Formula, System, Theory, Remark, Result
wurtzite Al0.75Sc0.25N containing 8.33 at.% lanthanum relative to total cations, "(0001) film, equibiaxial strain +3%, one SQS realization (Al32Sc12La4N48), lowest unconstrained path found for polarization switching in 48 f.u.", r²SCAN+rVV10, not checked against measurements, switching barrier 47.5 meV per formula unit
Hf0.5Zr0.5O2 (polar orthorhombic Pca2₁) doped with Sc on 6.25% of the cation sublattice and charge-balanced by vacancies on 1.56% of O sites, "(111) film, +2% biaxial strain, Hf15Zr15Sc2O63 SQS cell, homogeneous polarization switching via Pbcm with O crossing the cation planes", DFT-PBEsol, not checked against measurements, "switching barrier 159.4 meV per formula unit; energy of the reversed state relative to the start, with the dopants left in place -3.8 meV per formula unit; spontaneous polarization (half the charge switched along c) 69.7 μC/cm²"